interfacial nitrogen impurity on silicon lattice sites, epitaxial CoSi2(111) on Si(111), type A, 1.95×10¹⁴/cm² by r2SCAN (remark: another sort of site lies lower; the contact is strongly strained; an idealized interface; this method failed its lab check) → energy change on moving the impurity from bulk silicon to the interface -1.03 eV, energy to transfer the dopant from the CoSi2 interior to the interface -2.15 eV, solute partitioning energy from silicon into CoSi2 1.12 eV
substitutional C on the Ge site at the GaAs/Ge(001) interface, 1.55×10¹⁴/cm² by HSE06 → energy change on moving the impurity from bulk germanium to the interface -0.34 eV, shift in band alignment of GaAs with respect to germanium 0.07 eV
zinc incorporated on aluminum, gallium or indium sites at the interface between In0.5Al0.5As and the In0.5Ga0.5As(001) substrate, 0.72×10¹⁴/cm² by r2SCAN → energy to transfer the dopant from the In0.5Ga0.5As interior to the interface 0.03 eV, energy to transfer the dopant from the In0.5Al0.5As interior to the interface -0.16 eV
Pt substituting for Ti at the C54-TiSi2(311)/Si(111) interface, 0.43×10¹⁴/cm² by r2SCAN (remark: another sort of site lies lower; the contact is strongly strained; an idealized interface; this method failed its lab check) → E_seg (bulk C54-TiSi2 → interface) -1.48 eV
F as an interstitial at the interface of NiGe(101) on Ge(111), 1.79×10¹⁴ per cm² by r2SCAN (remark: another sort of site lies lower; an idealized interface; this method failed its lab check) → energy change on moving the impurity from bulk germanium to the interface -1.64 eV, energy to transfer the dopant from the NiGe interior to the interface -2.78 eV, solute partitioning energy from germanium into NiGe 1.14 eV
Se impurity on the As site at the Ag(110)/GaAs(110) interface, 0.73×10¹⁴/cm² by r2SCAN (remark: the reference site may not be converged; an idealized interface; this method failed its lab check on Si and Ge) → energy to transfer the dopant from the GaAs interior to the interface -0.78 eV
Cl as an interstitial at the interface of Si0.5Ge0.5 on Si(111), 1.95×10¹⁴ per cm² by HSE06 (remark: the alloy is an ordered stand-in) → energy change on moving the impurity from bulk silicon to the interface -0.23 eV, energy to transfer the dopant from the Si0.5Ge0.5 interior to the interface 0.03 eV, solute partitioning energy from silicon into Si0.5Ge0.5 -0.26 eV
C substituting for Ge or Si at the SiO2/Si0.5Ge0.5(001) interface, 1.62×10¹⁴/cm² by r2SCAN (remark: an idealized interface; this method failed its lab check) → energy to transfer the dopant from the Si0.5Ge0.5 interior to the interface -0.99 eV, dopant-induced potential step at the SiO2/Si0.5Ge0.5 interface (positive when SiO2 bands rise relative to Si0.5Ge0.5) -0.02 eV
Si0.5Ge0.5/Si(110) heterojunction with N on an interfacial Ge or Si site, 1.19×10¹⁴/cm² by HSE06 (remark: another sort of site lies lower; the alloy is an ordered stand-in) → energy change on moving the impurity from bulk silicon to the interface -0.10 eV, energy to transfer the dopant from the Si0.5Ge0.5 interior to the interface 0.01 eV, solute partitioning energy from silicon into Si0.5Ge0.5 -0.11 eV, shift in band alignment of Si0.5Ge0.5 with respect to silicon -0.01 eV
C substituting for Ge or Si at the SiO2/Si0.75Ge0.25(001) interface, 0.83×10¹⁴/cm² by r2SCAN (remark: an idealized interface; this method failed its lab check) → energy to transfer the dopant from the Si0.75Ge0.25 interior to the interface -0.98 eV, dopant-induced potential step at the SiO2/Si0.75Ge0.25 interface (positive when SiO2 bands rise relative to Si0.75Ge0.25) -0.02 eV
NiSi2(110)/Si(110) interface with W substituted for Ni, 1.59×10¹⁴/cm² by r2SCAN (remark: another sort of site lies lower; a nearly equal site gives another shift; an idealized interface; this method failed its lab check) → energy to transfer the dopant from the NiSi2 interior to the interface 0.24 eV, Schottky barrier height change for electrons relative to the clean interface 0.00 eV
H interstitial at the Mo(110)/4H-SiC(0001) interface, 0.61×10¹⁴/cm² by r2SCAN (remark: the contact is strongly strained; the reference site may not be converged; an idealized interface; this method failed its lab check on Si and Ge) → segregation energy from bulk 4H-SiC -2.67 eV, energy change on moving the impurity from bulk molybdenum to the interface -0.87 eV
Si-on-Si0.75Ge0.25(001) heterojunction with Sn incorporated on an interfacial Ge or Si lattice site, 1.66×10¹⁴/cm² by HSE06 (remark: the alloy is an ordered stand-in) → energy to transfer the dopant from the Si0.75Ge0.25 interior to the interface -0.01 eV, energy change on moving the impurity from bulk silicon to the interface -0.02 eV, E(solute in Si) − E(solute in Si0.75Ge0.25) 0.01 eV, band offset shift (Si − Si0.75Ge0.25) 0.00 eV
Bi in place of N at the interface of Al0.25Ga0.75N on GaN(0001), 2.85×10¹⁴ per cm² by HSE06 → energy to transfer the dopant from the GaN interior to the interface -0.02 eV, energy to transfer the dopant from the Al0.25Ga0.75N interior to the interface -0.42 eV, energy of partitioning from GaN into Al0.25Ga0.75N 0.39 eV
Si→As substitution at the Pt2Si(001)/Si(001) junction interface, 1.69×10¹⁴/cm² by HSE06 (remark: the contact is strongly strained; an idealized interface; the same calculation in r2SCAN failed its lab check) → energy change on moving the impurity from bulk silicon to the interface -0.30 eV, energy to transfer the dopant from the Pt2Si interior to the interface -1.45 eV, solute partitioning energy from silicon into Pt2Si 1.15 eV
In0.25Ga0.75N on (0001) GaN with O substitution for N at the interface, 0.95×10¹⁴/cm² by r2SCAN → energy to transfer the dopant from the GaN interior to the interface -0.51 eV, energy to transfer the dopant from the In0.25Ga0.75N interior to the interface -0.07 eV